DFT results

Experimentally, In (tetragonal, In type, I4/mmm) has a work function of 4.08 eV. When bcc In (110) (8.1 Å film) is calculated with PBE, the work function φ is 3.90 eV.
We ran rVV10 on Ta substituting for W (site 1 of 3) in W2Se3Te [Cm] (1 in 8) and found that its a-axis lattice constant is 6.858 Å, its length of lattice vector b is 26.96 Å, its c-axis lattice parameter is 3.435 Å, its mean dopant-site bond length (CN = 6) is 2.613 Å and its volume change per atom is 0.532 %.
When B at the Si position (site 1 of 2) in GeSi<sub>2</sub>N<sub>4</sub> [P2<sub>1</sub>/m] (1 in 8) is calculated with PBEsol, the a-axis lattice constant is 7.673 Å, the length of lattice vector b is 2.938 Å, the c-axis lattice parameter is 7.729 Å, the mean dopant-site bond length (CN = 4) is 1.613 Å and the volume change per atom is -2.381 %.
When P at the Se position in Hf<sub>3</sub>S<sub>4</sub>Se<sub>2</sub> [P-3m1] (1 in 8) is calculated with PBE+D3(BJ), the a-axis lattice constant is 3.634 Å, the c-axis lattice parameter is 17.42 Å, the mean dopant-site bond length (CN = 3) is 2.558 Å and the volume change per atom is -1.430 %.